DFT results

## Al2In2PAs3 (space group C2/m), +1.2% biaxial strain in the (001) plane
LDA results
calculated E<sub>g</sub>: 0.00 eV

## Ca3Cu2Zn2P4 (space group P-3m1), -1.5% uniaxial strain along [0001]
PBEsol results
lowest zone-centre optic mode frequency (negative when imaginary): 60.02 1/cm

## Hf<sub>2</sub>SnS<sub>2</sub>Se<sub>4</sub> (space group P3m1), +1.5% biaxial strain in the (0001) plane
PET-OMAD-S+D3(BJ) (machine-learned potential) results
strain energy: 4.229 meV/atom
mean in-plane stress (negative in compression): 2.013 GPa

## TiNb<sub>2</sub>CN<sub>2</sub> (space group I4/mmm)
HISS results
electronic DOS in a window of about ±0.2 eV centered on the Fermi energy: 0.250 states/eV per atom

## Li<sub>7</sub>TaO<sub>6</sub> (space group R3), +2.4% biaxial strain in the (0001) plane
HISS results
calculated direct band gap: 7.104 eV

## Ca8AgPd3 (space group P422)
r²SCAN+D3(BJ)-ATM results
mean atomic volume: 27.9 Å³ per atom

## HfZr<sub>2</sub>PbO<sub>8</sub> (space group I-42m), at 7.5 GPa
HSE06 results
calculated E<sub>g</sub>: 3.69 eV

## CdMg<sub>3</sub>S<sub>4</sub> (space group R3m), at 0.5 GPa
r2SCAN results
lowest zone-centre optic mode frequency (negative when imaginary): 43.41 1/cm

## B4NP2As (space group Pm)
HSE06 results
calculated E<sub>g</sub>: 0.97 eV

## ZnZr<sub>2</sub>Sn (space group I4/mmm)
r2SCAN results
mean atomic volume: 20.2 Å³ per atom

## Cu<sub>2</sub>SnO<sub>2</sub> (space group C2/c), on the lattice of Cu2PbO2
HISS results
calculated E<sub>g</sub>: 2.41 eV

## CuGa<sub>2</sub>Te<sub>4</sub> (space group P-42m)
PET-OMat-S (machine-learned potential) results
heat of formation: -0.25 eV/atom